DFT results

DFT (r2SCAN) run on TaSbO4F2 in Imma finished: E_f = -2.4 eV/atom
DFT (r2SCAN) run on Mg2BeN2 in Ibam finished: E_f = -0.9 eV/atom
DFT (r2SCAN) run on NaAlSi2O6 in P1, no spin finished: E_f = -2.9 eV/atom; vs expt.: NaAlSi2O6 (jadeite, C2/c): formation enthalpy -3020 kJ/mol (298 K)
DFT (r2SCAN) run on Lu2ThO4F2 in P-3m1 finished: E_f = -4.1 eV/atom